Simulation summary

Within DFT (r2SCAN), La2Pd3Ga4Al (space group P-4m2) is found to have an ωp of 4.21 eV, a √⟨v_F²⟩ of 5.21 ×10⁵ m/s, a product of resistivity and mean free path of 15.3 ×10⁻¹⁶ Ω m², a minimum unscreened plasma frequency of 2.79 eV, a largest principal plasma frequency of 4.76 eV and a ρλ product along the best axis of 12.0 ×10⁻¹⁶ Ω m².
MgCuGa5 (space group P4/mmm) was studied in DFT (r2SCAN), where its ωp equals 8.42 eV, its √⟨v_F²⟩ equals 11.8 ×10⁵ m/s, its product of resistivity and mean free path equals 8.64 ×10⁻¹⁶ Ω m², its minimum unscreened plasma frequency equals 8.32 eV, its largest principal plasma frequency equals 8.48 eV and its ρλ product along the best axis equals 8.38 ×10⁻¹⁶ Ω m².
Within r2SCAN+U, Mg6ZnCrO8 (space group P4/mmm) is found to have an ωp of 1.85 eV, a √⟨v_F²⟩ of 4.68 ×10⁵ m/s, a product of resistivity and mean free path of 68.6 ×10⁻¹⁶ Ω m², a minimum unscreened plasma frequency of 0.29 eV, a largest principal plasma frequency of 2.26 eV and a ρλ product along the best axis of 46.3 ×10⁻¹⁶ Ω m².
Within DFT (r2SCAN), La2IrPd3Al4 (space group P-4m2) is found to have an ωp of 3.96 eV, a √⟨v_F²⟩ of 4.07 ×10⁵ m/s, a product of resistivity and mean free path of 13.9 ×10⁻¹⁶ Ω m², a minimum unscreened plasma frequency of 2.61 eV, a largest principal plasma frequency of 4.48 eV and a ρλ product along the best axis of 10.7 ×10⁻¹⁶ Ω m².
CuNiTe2 (space group P-4m2) was studied in r2SCAN+rVV10, where its ωp equals 4.90 eV, its √⟨v_F²⟩ equals 5.28 ×10⁵ m/s, its product of resistivity and mean free path equals 11.0 ×10⁻¹⁶ Ω m², its minimum unscreened plasma frequency equals 4.36 eV, its largest principal plasma frequency equals 5.15 eV and its ρλ product along the best axis equals 9.87 ×10⁻¹⁶ Ω m².
Within DFT (r2SCAN), SrPt3 (space group R-3m) is found to have an ωp of 3.25 eV, a √⟨v_F²⟩ of 3.88 ×10⁵ m/s, a product of resistivity and mean free path of 20.2 ×10⁻¹⁶ Ω m², a minimum unscreened plasma frequency of 2.22 eV, a largest principal plasma frequency of 3.66 eV and a ρλ product along the best axis of 16.5 ×10⁻¹⁶ Ω m².
Within DFT (r2SCAN), V12IrGa3 (space group Pmmm) is found to have an ωp of 1.99 eV, a √⟨v_F²⟩ of 1.36 ×10⁵ m/s, a product of resistivity and mean free path of 18.6 ×10⁻¹⁶ Ω m², a minimum unscreened plasma frequency of 1.93 eV, a largest principal plasma frequency of 2.02 eV and a ρλ product along the best axis of 18.4 ×10⁻¹⁶ Ω m².
LaNi2Rh (space group R-3m) was studied in DFT (r2SCAN), where its ωp equals 2.38 eV, its √⟨v_F²⟩ equals 2.17 ×10⁵ m/s, its product of resistivity and mean free path equals 22.4 ×10⁻¹⁶ Ω m², its minimum unscreened plasma frequency equals 2.36 eV, its largest principal plasma frequency equals 2.42 eV and its ρλ product along the best axis equals 21.6 ×10⁻¹⁶ Ω m².
TaV2B6 (space group P6/mmm) was studied in DFT (r2SCAN), where its ωp equals 5.91 eV, its √⟨v_F²⟩ equals 5.22 ×10⁵ m/s, its product of resistivity and mean free path equals 7.79 ×10⁻¹⁶ Ω m², its minimum unscreened plasma frequency equals 5.43 eV, its largest principal plasma frequency equals 6.77 eV and its ρλ product along the best axis equals 6.16 ×10⁻¹⁶ Ω m².
CrCo3P4 (space group Pm) was studied in DFT (r2SCAN), where its ωp equals 1.59 eV, its √⟨v_F²⟩ equals 2.00 ×10⁵ m/s, its product of resistivity and mean free path equals 43.6 ×10⁻¹⁶ Ω m², its minimum unscreened plasma frequency equals 0.98 eV, its largest principal plasma frequency equals 2.20 eV and its ρλ product along the best axis equals 24.6 ×10⁻¹⁶ Ω m².
Within r2SCAN+rVV10, RbPuAu2Sb2 (space group P-3m1) is found to have an ωp of 0.31 eV, a √⟨v_F²⟩ of 1.60 ×10⁵ m/s, a product of resistivity and mean free path of 986 ×10⁻¹⁶ Ω m², a minimum unscreened plasma frequency of 0.08 eV, a largest principal plasma frequency of 0.37 eV and a ρλ product along the best axis of 684 ×10⁻¹⁶ Ω m².
Within DFT (r2SCAN), CaPdAuGa2 (space group I-4m2) is found to have an ωp of 5.90 eV, a √⟨v_F²⟩ of 8.05 ×10⁵ m/s, a product of resistivity and mean free path of 11.7 ×10⁻¹⁶ Ω m², a minimum unscreened plasma frequency of 5.71 eV, a largest principal plasma frequency of 5.99 eV and a ρλ product along the best axis of 11.0 ×10⁻¹⁶ Ω m².